Relaxed structures from a DFT study of interstitial H in amorphous In-Sc oxide (In:Sc = 5:1)

They can include metastable forms and reference structures, such as a clean host or a free molecule. Learned potentials proposed many of the starting structures, and made any amorphous part.

A periodic cell (HIn50O90Sc10, charge -1), relaxed in r2SCAN:
151
Lattice="12.5214 0 0 0 12.5214 0 0 0 12.5214" pbc="T T T"
In 8.371 3.066 0.019
O 3.377 8.337 0.068
O 0.433 3.535 0.209
In 8.84 9.552 0.175
O 3.549 10.993 0.225
O 7.98 5.102 0.418
O 2.176 5.613 0.739
O 8.303 1.045 0.835
In 2.51 3.503 0.765
O 5.553 6.491 0.859
O 6.372 3.135 1.011
In 11.804 1.893 1.084
In 9.698 6.082 1.1
O 8.296 7.718 1.062
In 12.422 8.525 1.236
Sc 5.372 11.603 1.155
O 4.807 1.051 1.266
O 10.128 3.22 1.33
O 5.749 9.509 1.344
O 11.05 12.274 1.394
O 11.82 6.337 1.59
O 1.354 0.382 1.689
In 3.217 9.604 1.848
Sc 6.119 4.936 2.045
H 1.467 7.633 1.955
O 8.85 10.319 2.087
O 1.102 9.949 2.338
In 9.121 12.369 2.426
In 6.504 1.69 2.61
O 4.123 4.877 2.641
In 6.666 8.133 2.638
O 2.464 2.756 2.715
In 2.695 6.394 2.728
O 6.784 12.136 2.658
In 3.152 0.669 2.787
O 4.071 11.248 2.926
O 9.611 5.544 3.088
In 12.491 12.051 3.07
O 11.761 1.685 3.186
O 3.78 8.096 3.179
O 11.463 8.427 3.324
In 10.004 3.215 3.425
O 6.795 6.21 3.394
O 6.446 3.478 3.729
O 8.667 1.46 3.803
In 11.544 6.232 3.762
In 9.719 9.528 3.811
O 4.729 1.326 4.111
In 4.103 3.421 4.131
In 0.811 2.624 4.224
O 8.291 8.114 4.245
O 10.413 11.557 4.174
O 11.791 4.178 4.291
O 1.112 6.697 4.28
In 0.833 8.93 4.261
In 5.748 11.229 4.278
O 1.766 0.667 4.422
O 5.925 9.131 4.619
Sc 8.366 6.046 4.666
O 0.463 10.95 4.795
O 9.028 4.027 5.12
O 2.268 3.831 5.219
Sc 4.205 8.275 5.227
O 7.616 11.184 5.276
O 3.856 6.287 5.371
O 2.483 9.252 5.473
In 8.706 0.376 5.748
Sc 7.231 3.232 5.667
O 10.49 6.309 5.667
In 1.893 5.801 6.032
O 9.776 9.388 6.039
O 4.456 11.537 5.951
In 2.161 11.876 5.988
O 5.072 3.212 6.06
In 7.6 9.229 6.129
In 11.362 10.752 6.104
O 6.982 5.261 6.178
In 4.876 1.068 6.3
O 0.005 2.422 6.251
In 10.92 4.218 6.362
O 6.964 1.338 6.487
O 12.338 8.821 6.488
In 4.911 5.156 6.736
O 9.764 2.105 6.802
O 2.873 1.245 7.121
O 0.359 4.935 7.247
In 10.539 7.75 7.183
O 10.018 11.968 7.21
In 1.727 3.064 7.256
O 4.621 8.551 7.287
O 0.276 11.984 7.254
In 11.493 1.065 7.412
O 8.296 7.465 7.398
In 1.669 9.019 7.436
O 3.101 4.593 7.738
O 2.193 7.097 7.774
O 2.581 10.848 7.833
In 4.808 10.572 8.02
O 6.981 9.963 8.116
O 9.778 4.699 8.159
In 7.657 5.436 8.2
O 7.381 3.308 8.339
O 5.151 0.14 8.474
O 5.45 5.69 8.668
In 9.357 2.619 8.915
Sc 6.546 1.638 9.029
In 0.915 5.994 9.031
O 11.478 6.979 8.975
In 4.215 7.446 9.044
O 11.441 2.184 9.119
In 3.342 1.115 9.21
O 9.906 9.233 9.243
In 9.534 11.329 9.192
In 0.818 11.35 9.203
In 7.932 8.456 9.263
O 8.375 0.578 9.426
O 1.941 2.824 9.41
O 0.816 9.235 9.468
In 3.762 4.313 9.733
O 4.788 2.505 9.751
O 3.976 9.476 9.947
O 11.448 11.635 9.911
O 8.215 6.404 10.028
In 10.271 5.377 10.107
O 2.815 6.184 10.247
O 2.256 12.32 10.23
O 12.462 4.846 10.475
In 0.235 2.695 10.648
In 11.494 8.421 10.555
O 9.529 3.501 10.828
O 5.311 7.293 10.889
O 6.845 1.937 11.112
In 2.124 9.263 11.209
O 7.416 8.879 11.255
In 7.772 0.112 11.545
O 9.318 11.261 11.467
In 5.283 9.4 11.694
O 12.38 0.97 11.811
O 10.686 6.527 11.767
O 0.625 7.716 11.802
O 6.138 11.424 11.821
O 4.212 4.272 11.883
In 7.125 6.74 11.904
O 0.787 10.731 11.908
O 2.987 1.874 12.04
Sc 11.448 11.556 11.965
Sc 5.06 2.367 12.091
Sc 3.915 6.369 12.195
In 2.039 12.484 12.299
Sc 0.228 5.704 12.413
O 10.975 9.397 12.437

A periodic cell (HIn50O90Sc10, charge -1), relaxed in HSE06:
151
Lattice="12.5214 0 0 0 12.5214 0 0 0 12.5214" pbc="T T T"
In 8.354 3.081 0.03
O 3.369 8.326 0.068
O 0.401 3.536 0.19
In 8.845 9.565 0.164
O 3.578 10.98 0.237
O 8.005 5.118 0.413
In 2.466 3.492 0.744
O 2.171 5.594 0.733
O 5.543 6.436 0.815
O 8.246 1.063 0.886
O 6.337 3.169 0.964
In 11.768 1.898 1.072
In 9.696 6.113 1.102
O 8.301 7.734 1.053
O 4.823 1.026 1.249
In 12.426 8.507 1.226
Sc 5.383 11.572 1.184
O 10.097 3.18 1.359
O 5.747 9.475 1.363
O 11.039 12.289 1.392
O 11.821 6.337 1.576
O 1.395 0.303 1.704
In 3.221 9.594 1.849
H 1.473 7.609 1.939
Sc 6.113 4.942 2.044
O 8.852 10.318 2.084
O 1.106 9.906 2.328
In 6.486 1.678 2.535
In 9.123 12.36 2.451
O 2.453 2.754 2.689
O 4.135 4.901 2.686
In 2.693 6.397 2.715
In 6.71 8.15 2.655
O 6.78 12.136 2.694
In 3.16 0.657 2.791
O 4.087 11.238 2.934
O 9.635 5.574 3.083
In 12.489 12.043 3.058
O 11.8 1.679 3.161
O 3.761 8.095 3.188
O 11.484 8.404 3.322
In 10.016 3.181 3.441
O 6.826 6.221 3.372
O 6.501 3.447 3.65
In 11.566 6.21 3.75
In 9.754 9.504 3.786
O 8.743 1.414 3.864
O 4.721 1.357 4.092
In 4.056 3.414 4.108
O 10.484 11.491 4.122
In 0.811 2.616 4.231
O 8.302 8.132 4.242
O 11.778 4.157 4.298
O 1.113 6.681 4.275
In 0.837 8.934 4.252
In 5.751 11.223 4.302
O 1.798 0.698 4.438
Sc 8.397 6.054 4.647
O 5.934 9.136 4.655
O 0.501 10.965 4.791
O 9.033 4.027 5.096
O 2.249 3.837 5.211
Sc 4.197 8.273 5.225
O 7.601 11.224 5.33
O 3.856 6.301 5.406
O 2.469 9.212 5.463
Sc 7.206 3.255 5.561
O 10.504 6.307 5.659
In 8.674 0.414 5.816
O 4.45 11.574 5.947
O 5.072 3.246 5.988
In 1.893 5.802 6.028
O 9.791 9.4 6.02
In 2.149 11.912 5.997
In 7.629 9.253 6.131
In 11.374 10.77 6.083
O 7.005 5.247 6.173
In 4.877 1.097 6.28
O 0.011 2.416 6.262
In 10.91 4.225 6.364
O 6.947 1.411 6.49
O 12.336 8.855 6.502
In 4.921 5.157 6.729
O 9.768 2.121 6.839
O 2.893 1.272 7.119
O 0.357 4.925 7.239
In 10.549 7.758 7.154
O 10.028 11.977 7.209
In 1.726 3.074 7.251
O 4.511 8.575 7.305
O 0.266 12.002 7.261
In 11.492 1.081 7.423
O 8.333 7.475 7.402
In 1.689 9.014 7.422
O 3.122 4.568 7.727
O 2.132 7.079 7.76
O 2.567 10.858 7.812
In 4.793 10.578 8.009
O 6.923 9.896 8.092
O 9.784 4.698 8.171
In 7.661 5.431 8.197
O 5.149 0.14 8.473
O 7.383 3.325 8.469
O 5.46 5.727 8.633
In 9.353 2.63 8.941
In 0.874 6.001 9.014
O 11.452 7.004 8.971
Sc 6.539 1.644 9.066
In 4.219 7.451 9.053
In 3.342 1.111 9.193
O 11.417 2.146 9.154
In 0.831 11.343 9.192
In 9.579 11.37 9.225
In 7.944 8.461 9.259
O 9.886 9.281 9.285
O 8.373 0.57 9.445
O 1.923 2.819 9.403
O 0.83 9.241 9.466
In 3.723 4.302 9.723
O 4.767 2.501 9.759
O 11.482 11.618 9.938
O 8.207 6.408 10.021
O 3.971 9.478 9.969
In 10.248 5.385 10.118
O 2.817 6.191 10.218
O 2.234 12.351 10.221
O 12.457 4.851 10.461
In 11.497 8.44 10.544
In 0.226 2.687 10.643
O 9.525 3.506 10.853
O 5.309 7.301 10.891
O 6.816 1.896 11.13
In 2.123 9.245 11.208
O 7.426 8.869 11.252
O 9.336 11.298 11.503
In 7.769 0.109 11.58
In 5.283 9.389 11.703
O 12.384 0.976 11.831
O 10.688 6.518 11.767
O 0.612 7.715 11.792
O 4.155 4.261 11.851
In 7.122 6.742 11.9
O 0.813 10.725 11.914
O 6.185 11.377 11.873
Sc 11.474 11.556 11.983
O 2.979 1.857 12.07
Sc 5.034 2.37 12.079
Sc 3.903 6.357 12.171
In 2.065 12.46 12.302
Sc 0.216 5.707 12.397
O 10.98 9.394 12.433

A periodic cell (HIn50O90Sc10, charge -1), relaxed in r2SCAN:
151
Lattice="12.5214 0 0 0 12.5214 0 0 0 12.5214" pbc="T T T"
O 3.665 10.861 0.121
O 0.388 3.634 0.232
In 8.811 9.588 0.209
O 7.895 5.14 0.47
In 2.495 3.655 0.821
O 2.156 5.776 0.776
O 8.113 1.196 0.914
O 6.197 3.222 0.909
O 5.555 6.525 0.86
In 11.564 2.102 0.973
O 4.815 0.994 1.064
O 8.316 7.731 1.09
Sc 5.401 11.588 1.085
In 9.682 6.009 1.163
In 12.299 8.521 1.243
O 5.828 9.485 1.315
O 10.793 0.117 1.362
O 9.979 3.426 1.352
H 0.827 10.826 1.43
O 11.9 6.413 1.667
In 3.565 9.412 1.809
O 12.483 10.685 1.845
Sc 6.074 4.951 2.021
O 8.963 10.414 2.103
O 1.652 8.527 2.296
In 6.356 1.699 2.437
O 4.023 4.809 2.537
In 8.973 12.475 2.465
In 2.99 0.545 2.618
O 2.341 2.678 2.654
In 2.703 6.498 2.721
In 6.599 8.042 2.662
O 6.756 12.162 2.652
O 4.097 11.165 2.876
O 11.759 1.829 3.085
O 4.189 7.898 3.141
O 9.625 5.602 3.16
In 12.181 12.246 3.287
O 6.82 6.132 3.434
O 11.453 8.463 3.39
In 9.963 3.284 3.456
O 6.41 3.417 3.616
In 11.552 6.27 3.806
In 9.711 9.573 3.841
O 8.69 1.529 3.91
O 4.569 1.286 3.971
In 4.024 3.367 4.046
In 0.781 2.7 4.194
O 8.283 8.136 4.243
O 1.553 0.616 4.278
O 11.762 4.212 4.33
O 1.146 6.646 4.26
In 0.839 8.882 4.272
In 5.752 11.213 4.257
O 10.372 11.671 4.316
Sc 8.373 6.094 4.737
O 5.953 9.151 4.687
O 0.455 10.881 4.781
O 2.257 3.827 5.189
O 9.024 4.064 5.161
Sc 4.264 8.22 5.238
O 7.632 11.219 5.27
O 3.876 6.245 5.362
O 2.533 9.187 5.409
Sc 7.221 3.197 5.499
O 10.512 6.336 5.717
In 8.75 0.384 5.806
O 5.068 3.181 5.94
O 4.426 11.556 5.884
In 2.141 11.911 5.929
In 1.916 5.794 6.034
O 9.796 9.4 6.036
In 7.615 9.256 6.132
In 4.894 1.063 6.216
O 0.008 2.41 6.229
O 6.994 5.203 6.183
In 11.402 10.723 6.2
In 10.916 4.242 6.393
O 6.977 1.374 6.472
O 12.377 8.82 6.57
In 4.938 5.099 6.704
O 9.802 2.132 6.871
O 2.865 1.246 7.013
In 1.72 3.072 7.223
In 10.545 7.771 7.229
O 0.364 4.938 7.253
O 4.565 8.549 7.274
O 0.302 11.993 7.306
O 10.065 11.973 7.298
In 11.525 1.089 7.442
O 8.304 7.441 7.377
In 1.773 9.043 7.415
O 3.125 4.567 7.686
O 2.184 7.09 7.742
O 2.613 10.909 7.795
In 4.817 10.571 7.991
O 6.933 9.92 8.09
O 9.825 4.703 8.21
In 7.671 5.41 8.213
O 5.165 0.148 8.398
O 7.42 3.316 8.457
O 5.454 5.672 8.638
Sc 6.564 1.645 9.012
In 9.403 2.623 8.983
In 0.895 6.057 9.031
In 4.237 7.436 9.028
In 3.354 1.085 9.104
O 11.481 7.068 9.063
In 7.938 8.451 9.24
O 9.88 9.279 9.162
O 11.468 2.016 9.27
O 1.959 2.789 9.34
In 0.904 11.392 9.267
In 9.627 11.384 9.312
O 8.408 0.593 9.459
O 0.979 9.27 9.462
O 4.77 2.49 9.712
In 3.738 4.315 9.686
O 4.026 9.492 9.891
O 8.25 6.414 10.034
In 10.301 5.413 10.147
O 11.55 11.277 10.107
O 2.823 6.212 10.208
O 2.317 12.392 10.306
O 12.509 4.839 10.446
In 11.6 8.73 10.444
In 0.366 2.678 10.699
O 5.377 7.302 10.845
O 9.547 3.51 10.885
O 6.827 1.969 11.087
O 7.467 8.901 11.236
In 2.202 9.314 11.266
In 7.803 0.191 11.581
In 5.339 9.426 11.602
O 9.358 11.359 11.562
O 4.17 4.325 11.807
O 0.58 7.806 11.8
O 6.249 11.404 11.803
O 10.709 6.342 11.914
In 7.158 6.788 11.919
O 12.489 0.973 11.955
O 2.868 2.054 12.024
Sc 4.975 2.405 11.991
O 0.908 10.787 11.978
Sc 3.955 6.369 12.142
Sc 11.502 11.535 12.229
In 2.149 0.049 12.431
Sc 0.187 5.783 12.389
O 10.912 9.384 12.38
In 8.234 3.151 12.493
O 3.461 8.281 12.518

A periodic cell (HIn50O90Sc10, charge -1), relaxed in HSE06:
151
Lattice="12.5214 0 0 0 12.5214 0 0 0 12.5214" pbc="T T T"
O 3.444 8.266 0.006
O 3.713 10.837 0.121
O 0.366 3.626 0.201
In 8.818 9.606 0.193
O 7.917 5.148 0.467
In 2.452 3.631 0.792
O 2.153 5.748 0.786
O 5.553 6.489 0.84
O 8.108 1.2 0.915
O 6.192 3.241 0.884
O 4.86 0.971 1.02
In 11.568 2.082 0.978
O 8.322 7.748 1.075
Sc 5.419 11.569 1.119
In 9.671 6.046 1.169
In 12.315 8.529 1.229
O 5.823 9.452 1.346
O 10.802 0.1 1.369
O 9.981 3.378 1.37
H 0.834 10.839 1.428
O 11.904 6.437 1.658
In 3.582 9.397 1.814
O 12.512 10.68 1.873
Sc 6.073 4.946 2.028
O 8.956 10.415 2.099
O 1.659 8.527 2.287
In 6.332 1.696 2.401
In 8.975 12.473 2.455
In 2.971 0.537 2.61
O 2.32 2.704 2.643
O 4.047 4.831 2.584
In 2.7 6.493 2.711
In 6.628 8.043 2.672
O 6.756 12.178 2.688
O 4.118 11.153 2.879
O 11.792 1.809 3.075
O 9.65 5.62 3.15
O 4.173 7.887 3.157
In 12.183 12.234 3.297
O 6.849 6.138 3.416
O 11.468 8.46 3.397
In 9.975 3.262 3.457
O 6.47 3.393 3.573
In 11.571 6.258 3.793
In 9.729 9.567 3.828
O 4.542 1.316 3.938
O 8.777 1.487 3.927
In 3.984 3.368 4.033
In 0.778 2.693 4.2
O 1.15 6.633 4.247
O 8.286 8.151 4.235
In 0.846 8.899 4.242
O 1.561 0.619 4.28
O 11.751 4.195 4.332
In 5.753 11.198 4.277
O 10.401 11.622 4.312
Sc 8.395 6.094 4.716
O 5.948 9.145 4.735
O 0.475 10.886 4.8
O 9.024 4.066 5.132
O 2.242 3.825 5.193
Sc 4.251 8.209 5.24
O 7.617 11.23 5.307
O 3.872 6.25 5.407
O 2.514 9.145 5.389
Sc 7.211 3.22 5.46
O 10.526 6.335 5.707
In 8.736 0.393 5.816
O 5.066 3.2 5.888
O 4.418 11.593 5.877
In 2.127 11.947 5.942
In 1.905 5.788 6.026
O 9.802 9.401 6.029
In 7.635 9.264 6.135
In 4.894 1.086 6.196
O 0.025 2.39 6.231
O 7.003 5.205 6.181
In 11.405 10.728 6.201
O 6.968 1.405 6.43
In 10.901 4.249 6.389
O 12.37 8.858 6.621
In 4.94 5.089 6.71
O 9.806 2.153 6.88
O 2.882 1.263 7.022
In 1.716 3.075 7.226
O 0.353 4.916 7.244
In 10.555 7.775 7.21
O 4.418 8.578 7.303
O 0.292 12.017 7.316
O 10.068 11.988 7.293
In 11.516 1.105 7.439
O 8.337 7.451 7.39
In 1.806 9.027 7.399
O 3.139 4.536 7.692
O 2.105 7.062 7.721
O 2.599 10.914 7.771
In 4.798 10.578 7.996
O 6.87 9.844 8.071
O 9.819 4.708 8.215
In 7.668 5.415 8.209
O 5.163 0.151 8.406
O 7.41 3.321 8.491
O 5.466 5.714 8.608
Sc 6.552 1.655 9.042
In 9.388 2.634 8.981
In 0.849 6.06 9.014
In 3.353 1.092 9.107
O 11.453 7.093 9.069
In 4.249 7.445 9.05
In 7.957 8.459 9.243
O 9.865 9.329 9.193
In 0.927 11.385 9.244
O 11.434 1.999 9.274
O 1.93 2.78 9.344
In 9.669 11.425 9.331
O 8.405 0.592 9.463
O 1.011 9.278 9.47
O 4.752 2.5 9.713
In 3.689 4.307 9.693
O 4.042 9.502 9.916
O 8.238 6.417 10.031
O 11.587 11.26 10.112
In 10.271 5.419 10.153
O 2.828 6.224 10.183
O 2.315 12.396 10.297
O 12.497 4.848 10.433
In 11.615 8.769 10.426
In 0.321 2.678 10.682
O 9.518 3.514 10.88
O 5.373 7.308 10.861
O 6.807 1.941 11.09
O 7.476 8.887 11.236
In 2.208 9.311 11.274
In 7.806 0.191 11.59
In 5.346 9.425 11.617
O 9.382 11.388 11.566
O 4.126 4.323 11.792
O 0.562 7.807 11.792
O 12.469 0.982 11.948
O 10.704 6.295 11.927
In 7.155 6.787 11.922
O 6.33 11.347 11.878
O 2.889 2.036 12.035
Sc 4.97 2.411 11.987
O 0.936 10.786 12.013
Sc 3.95 6.363 12.135
Sc 11.523 11.544 12.23
In 2.186 0.031 12.435
Sc 0.17 5.786 12.382
O 10.921 9.393 12.376
In 8.239 3.158 12.506

A periodic cell (In50O90Sc10), relaxed in r2SCAN:
150
Lattice="12.5214 0 0 0 12.5214 0 0 0 12.5214" pbc="T T T"
O 3.493 8.554 0.016
In 8.825 9.564 0.193
O 0.43 3.671 0.258
O 7.948 5.156 0.419
O 2.146 5.836 0.832
O 8.013 1.171 0.888
O 6.257 3.266 0.947
In 2.52 3.666 0.885
O 5.508 6.538 0.883
O 10.629 0.249 1.019
In 11.614 2.106 0.962
O 3.209 11.519 0.959
In 9.677 6.113 1.119
O 8.248 7.752 1.083
O 4.892 1.09 1.282
O 10.011 3.409 1.308
In 12.32 8.741 1.318
O 5.75 9.551 1.306
Sc 5.421 11.638 1.261
O 11.82 6.485 1.626
O 12.452 10.866 1.591
In 3.441 9.537 1.942
Sc 6.031 4.957 2.05
O 8.99 10.405 2.072
O 1.632 8.528 2.389
In 9.044 12.468 2.35
O 3.959 4.75 2.545
In 6.528 1.74 2.55
O 2.393 2.487 2.611
In 3.276 0.493 2.719
In 6.529 8.076 2.663
O 6.819 12.151 2.715
In 2.72 6.506 2.791
O 11.875 1.627 2.999
O 9.595 5.567 3.104
O 4.192 7.935 3.14
O 4.255 11.11 3.123
In 12.275 12.066 3.237
In 9.917 3.31 3.405
O 6.78 6.167 3.415
O 11.428 8.482 3.393
O 6.383 3.477 3.699
O 8.715 1.536 3.756
In 11.528 6.216 3.754
In 9.677 9.614 3.864
O 4.691 1.292 4.105
In 4.091 3.341 4.104
O 1.707 0.414 4.156
In 0.818 2.546 4.155
O 8.312 8.111 4.239
O 11.748 4.093 4.264
O 1.105 6.574 4.252
O 10.387 11.694 4.274
In 0.782 8.795 4.375
In 5.908 11.192 4.392
Sc 8.341 6.081 4.689
O 5.989 9.096 4.741
O 0.437 10.821 4.818
O 2.26 3.755 5.139
O 8.98 4.053 5.144
O 7.809 11.104 5.241
O 3.835 6.222 5.323
Sc 4.268 8.215 5.261
O 2.539 9.181 5.412
In 8.854 0.366 5.681
Sc 7.208 3.227 5.658
O 10.526 6.266 5.665
In 2.183 11.814 5.937
In 1.885 5.715 6.007
O 4.526 11.499 5.985
O 5.075 3.177 6.059
O 9.835 9.359 6.062
O 0.119 2.208 6.162
O 6.95 5.29 6.19
In 7.653 9.176 6.165
In 11.412 10.689 6.242
In 4.953 1.031 6.262
O 7.053 1.289 6.278
In 10.88 4.174 6.35
O 12.399 8.729 6.509
In 4.899 5.127 6.727
O 9.899 2.134 6.809
O 2.889 1.196 6.983
In 1.727 3.01 7.199
O 0.33 4.821 7.21
In 10.572 7.695 7.175
O 4.565 8.496 7.299
O 0.326 11.905 7.334
O 10.066 11.982 7.279
O 8.346 7.434 7.398
In 1.761 8.986 7.423
In 11.579 1.032 7.486
O 3.081 4.552 7.695
O 2.145 7.021 7.705
O 2.627 10.821 7.803
In 4.82 10.559 8.01
O 6.934 9.894 8.106
O 7.398 3.273 8.245
O 9.776 4.687 8.18
In 7.657 5.415 8.201
O 5.231 0.197 8.406
O 5.42 5.642 8.679
In 9.393 2.601 8.91
In 0.869 5.973 8.974
O 11.447 6.955 8.991
In 4.249 7.427 9.05
In 3.405 1.15 9.056
Sc 6.549 1.685 9.077
O 11.498 2.174 9.191
O 9.934 9.284 9.22
In 7.992 8.46 9.252
In 0.855 11.316 9.34
In 9.605 11.401 9.307
O 1.971 2.81 9.363
O 0.818 9.161 9.4
O 8.376 0.631 9.457
In 3.714 4.352 9.722
O 4.766 2.551 9.774
O 4.016 9.49 9.919
O 8.211 6.405 10.024
In 10.266 5.362 10.128
O 11.486 11.689 10.076
O 2.434 12.348 10.141
O 2.788 6.277 10.238
O 12.497 4.867 10.483
In 11.488 8.448 10.524
In 0.342 2.736 10.678
O 9.498 3.49 10.829
O 5.319 7.279 10.896
O 6.798 1.974 11.116
In 2.103 9.13 11.128
O 7.433 8.889 11.232
O 9.194 11.28 11.492
In 7.685 0.136 11.576
In 5.37 9.403 11.612
O 0.96 10.799 11.627
O 10.688 6.497 11.794
O 5.967 11.474 11.839
O 4.1 4.363 11.877
In 7.121 6.759 11.907
O 0.591 7.803 11.874
O 0.137 1.014 11.97
Sc 4.994 2.431 12.091
In 2.059 0.071 12.153
O 2.948 1.984 12.159
Sc 3.897 6.438 12.208
Sc 11.512 11.531 12.207
O 10.917 9.408 12.328
Sc 0.195 5.825 12.441
In 8.261 3.134 12.496
